DFT results

compound  space group  system  functional  remark  lowest stable charge state [e]
C-type Dy2O3  -  Pb-on-Dy substitution, on the 8a site with 6 O neighbours at a mean 2.28 Å  DD-RSH-CAM  a charge may not be stable; this method missed its lab check  -3
GaAl3P4  P-43m  Pt interstitial, an ordered alloy  DD-RSH-CAM  a lower state may be missing; this method missed its lab check  0.00
YAG (Y3Al5O12)  Ia-3d  Na on Al's site, on the 16a site with 6 O neighbours at a mean 1.92 Å  DD-RSH-CAM  a lower state may be missing; a further charge may be stable  -2
bromellite (BeO)  -  Fe interstitial  HSE06 hybrid DFT  a lower state may be missing; a further charge may be stable; this method missed its lab check  -4
rhombohedral MoS2  -  Ca-on-Mo substitution  DD-RSH-CAM  a further charge may be stable; a charge may not be stable  -3
alpha-Ga2O3  R-3c  interstitial Ag  r2SCAN with HSE06 band edges  a lower state may be missing  0.00
Ga3AlP4  P-43m  As interstitial, an ordered alloy  HSE06 hybrid DFT  a lower state may be missing; this method missed its lab check  -1
rhombohedral LaAlO3  R-3c  B-on-Al substitution  DD-RSH-CAM  a further charge may be stable  0.00
MgZn3Se4  P-43m  interstitial Ar, an ordered alloy  DD-RSH-CAM  the carriers may be the host's own; a lower state may be missing; a further charge may be stable; this method missed its lab check  0.00
ZnTe  F-43m  Ag interstitial  r2SCAN+rVV10 with HSE06 band edges  a lower state may be missing; the guest may have taken a host atom's site  -1
Pb2ZrTiO6  R3m  Ir-on-Ti substitution  DD-RSH-CAM  -  -5
InAlP2  P-4m2  Mg interstitial  r2SCAN with HSE06 band edges  a further charge may be stable; a lower state may be missing; the guest may have taken a host atom's site  0.00